| formula | theory | d_min(Ru_ads-Ru_surf) [Å] | shortest adsorbate-to-substrate H–Ru bond distance [Å] | d_Ru–H of the adsorbed species [Å] |
|---|---|---|---|---|
| adsorbed RuH on Ru(0001) | rev-vdW-DF2 | 2.36 | 1.84 | 1.75 |